Calculated properties

At the phonons at Γ and the response to a field (r2SCAN+rVV10) level, Ag2BeGeTe4 (I-4) (temperature: 300, bands: hse06, carriers: electrons, doping: 19) shows an εs (AMSET input) of 13.0 and a ħω_po of 20 meV.
At the r2SCAN+rVV10 level, LaBeB3O7 (Pc) shows an atomic volume of 8.4 Å³/atom.
At the r2SCANh level, GaGe2Si2As (P2_12_12_1) shows a calculated Eg^dir of 2.08 eV, a calculated SOC-corrected band gap of 1.74 eV, a ρ of 4.28 g/cm3 and an energy relative to competing phases of 84 meV atom⁻¹.
At the HSE level, InP2N4 (P-62m) shows a net magnetization of 0.00 μB per atom.
At the r²SCAN level, BaSrAlSbO6 (F-43m) shows an atomic volume of 12.2 Å³/atom.
At the HSE level, the hafnium vanadium nitride Hf3V4N8 (P6_3/mmc) shows a calculated Eg^dir of 0.68 eV.
At the r²SCAN level, NaCaNb2O6 (Pmn21) shows a formation energy per atom of -2.93 eV per atom.
At the r²SCAN level, the (11-20) facet of tantalum tungsten arsenide TaWAs2 (P-6m2) shows a γ_surf of 1.39 J/m².